Simulation summary

## SnZrC2 in P3m1, trigonal
PBE0 results
theoretical widest gap near the Fermi level: 1.750 eV
theoretical gap between filled and empty levels: 1.750 eV

## VMoS2Se2 in P-6m2, hexagonal
PBE+D3(BJ) results
lattice constant a: 3.218 Å
lattice constant c: 11.99 Å

## GeSi2N4 in Cc, monoclinic, Bi substitutional on Ge (BiGe), 1 out of 4
PBE results
net spin moment of the cell: 0.997 μB
largest spin moment on one atom: 0.173 μB

## 3R-MoS2 in R3m, sheet, 4 layers
PBE+D3(BJ) results
mean electron effective mass: 0.74 m_e

## ordered Sc0.5Al0.5N(11-20) surface in R-3m, rhombohedral, slab thickness = 7.6 Å
SCAN results
remark: doubtful: it includes the strain energy of another functional's geometry
surface energy: 2.90 J/m2

## NiIrCo2Si4 in Pm, monoclinic
PBE results
density of states within about 0.4 eV of the Fermi level: 0.420 states/eV per atom

## Ti2Ni in Fm-3m, cubic, neutral vacant Ni site (VNi), 24-atom simulation cell, Ni-rich chemical potentials
PW91 results
formation energy: 1.91 eV

## CdLi3Na3Br8 in C2/m, monoclinic
r²SCAN+D3(BJ) results
remark: doubtful: it includes the strain energy of another functional's geometry
formation energy: -1.78 eV/atom

## B20 manganese silicide(001) surface, slab thickness = 6.7 Å
LDA results
net magnetic moment: 0.80 μB/atom

## O3-MoLiO2(11-20) surface, slab thickness = 4.1 Å
PBE results
work function: 2.97 eV

## Sc2ZrAs2S2 in Pmmm
LDA results
density of states within about 0.4 eV of the Fermi level: 0.364 states/eV per atom

## TiZr2HfO8 in C222, orthorhombic
PBEsol results
lattice constant a: 5.558 Å
lattice constant b: 10.39 Å
lattice constant c: 5.565 Å

## Ga2NP in R3m, (11-20) surface, 3.5 Å film
PBEsol results
electron affinity: 3.36 eV

## MgGeTi2O6 in R3, rhombohedral
PBE results
highest zone-centre vibration of the computed cell: 675.6 cm⁻¹
Poisson's ratio (Hill average): 0.376
longitudinal speed of sound in a polycrystal: 6.769 km/s
transverse speed of sound in a polycrystal: 3.015 km/s
elastic Debye temperature: 451.7 K

## Co3FeY2B4 in C222, orthorhombic
PBEsol results
formation energy: -0.60 eV/atom

## Al2GaN3 in Cm, monoclinic
PBEsol results
lattice constant a: 11.48 Å
lattice constant b: 3.135 Å
lattice constant c: 7.420 Å